Simulation summary

Formula  Symmetry  System  Method  Remark  Result
SiC  P63mc  C vacancy at the C core of the sessile vacancy-type Frank partial, 4H polytype, b = 1/4[0001], u = ⟨11-20⟩, stacking-fault plane (0001), lowest-energy core model found, linear defect density 1 per 12.3 Å  r2SCAN meta-GGA  this method missed its lab check in Si; may include the metastable core's own relaxation  segregation energy from the bulk (charge state +2) to the dislocation core (charge state 0), Fermi level at mid-gap, sign chosen so that positive means attraction 4.66 eV; binding energy to the dislocation in charge state +2 (positive = attractive) 3.18 eV; binding energy to the dislocation in charge state +1 (positive = attractive) 4.11 eV; binding energy to the dislocation in charge state 0 (positive = attractive) 4.68 eV
bixbyite In2O3  Ia-3  Mg on In's site next to N on O's site, charge +1, spin 1/2, on the In site with 6 O at a mean 2.19 Å, about C1 symmetry, nucleus: O with 4 In at 2.14 to 2.24 Å, 2.72 Å from the atom with the most spin  HSE06 hybrid DFT  -  PAW-sphere p spin population of the atom 0.029 electrons
diffusion of the pair of substitutional S and a vacancy on Al sites along the coincidence interface of Al3Sc(111) with Ti-terminated TiN(111)  -  1:4 surface unit cells, twist angle 0°, in-plane strain in TiN of -3.4% and -3.4%  DFT (PBEsol)  the same calculation in r2SCAN missed its lab check; an idealized interface  E_seg relative to the same defect in bulk Al3Sc (negative = bound) -0.47 eV
amorphous Ga-Zn-O with Ga:Zn = 1:1  -  O atom (bonded to 1 Ga and 3 Zn; 3.41 Å from the defect) at interstitial H (charge -1; as H on metal; nearest metals Zn at 1.7 Å, Zn at 1.7 Å, Zn at 3.2 Å, Ga at 3.3 Å and Ga at 3.3 Å)  HSE06 on r2SCAN geometries  such values missed their lab check; a learned potential made the glass; usually not the lowest form at this charge  ¹⁷O QCC (C_Q) -2.87 MHz